Formula; Case; Method; Bond distance between the vanadium centre and the carboxyl O donor atom [Å]; Shortest bond length from V to oxo [Å]; Longest bond length from V to oxo [Å]; Distance from V to the nearest coordinated water oxygen [Å]; Maximum V–O(water) bond length [Å]
[VO₂(C₄H₆O₆)(H₂O)₃]+ in water; "distorted octahedral, singlet, ligand bound by 1 carboxyl O, protonated at alcohol O ×2 and carboxyl O ×2; ligand, in any protonation state: L-tartrate"; B3LYP-D4/C-PCM with no outer waters; 2.311; 1.600; 1.605; 2.029; 2.235